Simulation summary

Within PBEsol ΔSCF on r2SCAN geometries, P on Si's site next to a vacancy of O in HfSiO4 (space group I41/amd) (charge -1, atom: O with 1 P at 1.65 Å and 2 Hf at 2.12 to 2.30 Å, 1.6 Å from the defect) (remark: such values missed their lab check) is found to have a ΔBE(O 1s) vs. defect-free bulk of -0.43 eV.
Within r2SCAN+rVV10, the band of the antisymmetric Mo-O stretch of O bonded to Mo (mixed with the bend of NH bonded to three Al; one mode per cell) at the reacting site after the step O-H* + MoO2Cl2 → O-MoO2Cl* + HCl on (10-10) face of AlN whose topmost Al atoms each carry one OH and whose topmost N atoms each carry one H (computational cell 0.9 nm² in area) (remark: the product may have lower forms) is found to have an average interatomic distance in the bonds that stretch of 1.700 Å, a Cartesian force constant of the bonded pair projected onto the bond axis of 45.8 eV/Å² and a participation of the named motion in the band of 56 %.
Within r²SCAN, Ge at the Ga position complexed with As at the N position in GaN (charge state +1) is found to have an average net Bader charge of 3 nitrogen atoms at a distance of 2.4 Å from the defect centre of -1.60 e, an average net Bader charge of 3 gallium atoms at a distance of 2.8 Å from the defect centre of 1.44 e, a q<sub>Bader</sub>(Ga) for one atom 3.0 Å from the defect center of 1.63 e, an average net Bader charge of 4 gallium atoms at a distance of 3.3 Å from the defect centre of 1.62 e, an average net Bader charge of 2 gallium atoms at a distance of 3.8 Å from the defect centre of 1.62 e and an average net Bader charge of 2 gallium atoms at a distance of 4.0 Å from the defect centre of 1.62 e.
polar o-Hf<sub>0.5</sub>Zr<sub>0.5</sub>O<sub>2</sub> co-doped with cation-site Sc (3.12%) and anion-site H (1.56%) (zero stress, one Zr<sub>16</sub>Hf<sub>15</sub>ScO<sub>63</sub>H SQS supercell, best unconstrained minimum-energy path found for switching 32 f.u.) was studied in HSE06 on r2SCAN+rVV10 geometries (remark: not checked against measurements), where its polarization switching barrier equals 65.0 meV per formula unit.